First-principles data

rigid-ion Morse (force field) gives rutile-type zirconia (#136) ((001) biaxial strain, ε = +2.4%) a strain energy of 19.73 meV/atom and a ⟨σ_∥⟩ (tension positive) of 10.03 GPa.
SevenNet-l3i5 (machine-learned potential) gives tetragonal BaPbHf2O6 (barium lead hafnium oxide) (#123) (-3% (001) biaxial strain, out-of-plane dimension fixed) a strain energy of 36.19 meV/atom and a ⟨σ_∥⟩ (tension positive) of -14.41 GPa.